DFT results

DFT (r2SCAN) predicts that a Zn atom (bonded to 4 O; 3.83 Å from the defect) at an O vacancy holding two H (charge +2; as one H on metal and a hydroxyl; the missing O was bonded to 1 In, 1 Ga and 1 Zn; nearest metals Zn at 1.9 Å, Ga at 2.0 Å, In at 2.5 Å, Ga at 2.7 Å and Ga at 3.1 Å) in amorphous InGaZnO$_4$ (remark: not checked against measurements; a learned potential made the glass; without the cell's charged background, about 0.2 eV higher per unit of positive charge; with the core hole its sign may differ) has an initial-state Zn 1s core-level binding energy shift relative to the Zn average in the defect-free film of 0.00 eV and a ΔE$_B$(Zn 1s, initial state) with respect to the same site in the defect-free cell of -0.01 eV.